We ran r2SCAN with a full core hole on an O atom (neighbours Zn at 1.89 Å (which has 4 O), Zn at 1.95 Å (5 O), In at 2.02 Å (5 O); 3.09 Å from the defect) at an O vacancy (charge +2; the missing O was bonded to 1 In, 1 Ga and 2 Zn; nearest metals In at 2.4 Å, Zn at 2.4 Å, Ga at 2.6 Å, Zn at 3.0 Å and Zn at 3.2 Å) in a-InGaZnO4 (cooling rate 270 K/ps) (1 eV broadening, energy scale calibrated to ZnO's measured peak) (remark: not checked against measurements; a learned potential made the glass) and found that its X-ray absorption cross-section σ at O K-edge peak 1 of 3 is 0.82 Mb, its oxygen K-edge photoabsorption cross section at peak 2 of 3 is 0.61 Mb and its O K-edge XANES peak cross-section (peak 3 of 3) is 0.70 Mb.

When an O atom (neighbours Ga at 1.83 Å (which has 4 O), Zn at 1.92 Å (4 O), In at 2.12 Å (5 O)) in a-InGaZnO (In:Ga:Zn = 5:1:3) (defect-free, quenched sample 2, 1 eV broadening, energy scale calibrated to ZnO's measured peak) is calculated with r2SCAN with a full core hole (remark: not checked against measurements; a learned potential made the glass), the X-ray absorption cross-section σ at O K-edge peak 1 of 3 is 1.10 Mb, the oxygen K-edge photoabsorption cross section at peak 2 of 3 is 0.96 Mb and the O K-edge XANES peak cross-section (peak 3 of 3) is 0.38 Mb.

When an O atom (neighbours In at 2.14 Å (which has 5 O), In at 2.18 Å (6 O), In at 2.29 Å (4 O), In at 2.34 Å (6 O); 2.76 Å from the defect) at an O vacancy (charge 0; the missing O was bonded to 3 In; nearest metals In at 1.7 Å, In at 2.0 Å, In at 2.1 Å, In at 3.7 Å and In at 3.7 Å) in a-InGaO (In:Ga = 3:1) (1 eV broadening, energy scale calibrated to ZnO's measured peak) is calculated with LAK with a full core hole on r2SCAN geometries (remark: not checked against measurements; a learned potential made the glass; the structure isn't a minimum in HSE06; it may ionize in a larger cell), the X-ray absorption cross-section σ at O K-edge peak 1 of 3 is 1.09 Mb, the oxygen K-edge photoabsorption cross section at peak 2 of 3 is 0.79 Mb and the O K-edge XANES peak cross-section (peak 3 of 3) is 0.68 Mb.

When an O atom (of a hydroxyl; neighbours Zn at 1.94 Å (which has 4 O), Zn at 2.03 Å (5 O), Zn at 2.07 Å (4 O); H at 1.020 Å; 1.02 Å from the defect) at interstitial H (charge +1; as a hydroxyl; nearest metals Zn at 2.2 Å, Zn at 2.4 Å, Zn at 2.4 Å, Ga at 2.6 Å and Zn at 2.8 Å) in a-InGaZnO (In:Ga:Zn = 1:3:6) (1 eV broadening, energy scale calibrated to ZnO's measured peak) is calculated with LAK with a full core hole on r2SCAN geometries (remark: not checked against measurements; a learned potential made the glass; includes a lasting rearrangement of the glass), the peak photoabsorption cross section in the single-peaked O K-edge spectrum is 1.33 Mb.

We ran r2SCAN with a full core hole on an O atom (neighbours Ga at 1.85 Å (which has 5 O), In at 2.05 Å (5 O), In at 2.05 Å (4 O)) in amorphous In-Ga-Zn oxide (In:Ga:Zn = 4:1:1) (defect-free, quenched sample 2, 1 eV broadening, energy scale calibrated to ZnO's measured peak) (remark: not checked against measurements; a learned potential made the glass) and found that its X-ray absorption cross-section σ at O K-edge peak 1 of 2 is 1.11 Mb and its oxygen K-edge photoabsorption cross section at peak 2 of 2 is 1.07 Mb.

When an O atom (neighbours Zn at 2.00 Å (which has 4 O), Zn at 2.06 Å (4 O), In at 2.16 Å (6 O), In at 2.32 Å (5 O)) in amorphous In-Zn oxide (In:Zn = 1:1) (defect-free, quenched sample 2, 1 eV broadening, energy scale calibrated to ZnO's measured peak) is calculated with r2SCAN with half a core hole (remark: not checked against measurements; a learned potential made the glass), the X-ray absorption cross-section σ at O K-edge peak 1 of 3 is 1.02 Mb, the oxygen K-edge photoabsorption cross section at peak 2 of 3 is 1.23 Mb and the O K-edge XANES peak cross-section (peak 3 of 3) is 0.78 Mb.

We ran r2SCAN with a full core hole on an O atom (neighbours Ga at 1.85 Å (which has 4 O), Ga at 1.94 Å (4 O), Ga at 1.98 Å (4 O); 2.43 Å from the defect) at an O vacancy (charge +2; the missing O was bonded to 2 In and 1 Ga; nearest metals Ga at 2.0 Å, Ga at 2.4 Å, In at 2.4 Å, In at 3.0 Å and Ga at 3.0 Å) in a-InGaZnO (In:Ga:Zn = 1:3:2) (1 eV broadening, energy scale calibrated to ZnO's measured peak) (remark: not checked against measurements; a learned potential made the glass; includes a lasting rearrangement of the glass) and found that its X-ray absorption cross-section σ at O K-edge peak 1 of 4 is 1.26 Mb, its oxygen K-edge photoabsorption cross section at peak 2 of 4 is 1.19 Mb, its O K-edge XANES peak cross-section (peak 3 of 4) is 0.32 Mb and its O K-edge absorption cross section at the 4th of 4 peaks is 0.34 Mb.

We ran r2SCAN with half a core hole on an O atom (neighbours Ga at 1.85 Å (which has 4 O), Ga at 1.96 Å (5 O), Zn at 2.08 Å (5 O), In at 2.19 Å (5 O)) in a-InGaZnO (In:Ga:Zn = 1:2:1) (defect-free, quenched sample 2, 1 eV broadening, energy scale calibrated to ZnO's measured peak) (remark: not checked against measurements; a learned potential made the glass) and found that its X-ray absorption cross-section σ at O K-edge peak 1 of 3 is 1.06 Mb, its oxygen K-edge photoabsorption cross section at peak 2 of 3 is 0.99 Mb and its O K-edge XANES peak cross-section (peak 3 of 3) is 0.90 Mb.